Calculated properties

compound	symmetry	method	remark	mixing enthalpy with respect to Cm HfZrTiTe6 and Cm HfZrTiSe6 [meV atom⁻¹]
HfZrTiTe4Se2	Cm	SevenNet-0 (machine-learned potential)	doubtful: it includes the strain energy of another functional's geometry	-7.715